Simulation summary

## GaN(101̄0) with NH₂ on every surface Ga and H on every surface N, one per atom, reaction N-GaMe2* + NH2 → N-GaMe(NH2)* + Me (ligand's substitution by a radical; following N-H* + GaMe3 → N-GaMe2* + CH4; the grafted Ga is bonded to one N and one NH2 of the surface), 0.99 nm² slab cell
r²SCAN+rVV10 results
Bader atomic charge Q(Ga) of the reacting atom in the transition-state structure: 1.56 e
Bader atomic charge Q(C) of the reacting atom in the transition-state structure: -0.15 e
Bader atomic charge Q(N) of the reacting atom in the transition-state structure: -1.17 e

## the reaction RhCp(CO)2* → RhCp(CO)* + CO* on Rh(111) precovered with 5.7 CO per nm², 1.57 nm² cell
harmonic transition-state theory on rev-vdW-DF2 results
remark: this method missed its lab check on clean surfaces' barriers; may be too fast, as any rise to the separated fragments isn't counted
log10 of the forward rate coefficient in s⁻¹ at 200 °C: 12.4
log10 of the forward rate coefficient in s⁻¹ at 300 °C: 12.4
log10 of the forward rate coefficient in s⁻¹ at 400 °C: 12.5
base-10 logarithm of the reaction probability per incident gas molecule at 300 °C, if not blocked by the layer: 0.0

## luzonite Ga3AlAs4 (P-43m), P on Al's site, an ordered alloy, with the pure elements as reservoirs
r²SCAN with HSE06 band edges results
remark: not checked against measurements
E_form (E_F at midgap): 3.06 eV
preferred defect charge q with the electron chemical potential at mid-gap: 1 e

## tetragonal (P42/nmc) ZrO2 with La on 3.12% of the cation sites and V on 3.12% of the cation sites, stress-free, one quasi-random Zr30LaVO64 cell
r²SCAN+rVV10 results
crystal volume per cation-sublattice site: 33.94 Å³